Simulation summary

PdIrGeSi in P4mm by vdW-DF2 -> density of states within about 0.2 eV of the Fermi level 0.399 states/eV per atom, mean Fermi velocity 5.596 10⁵ m/s
LaPdCuZn in R3m by r2SCAN meta-GGA -> lowest optical phonon at the zone centre (negative if imaginary) 82.79 cm⁻¹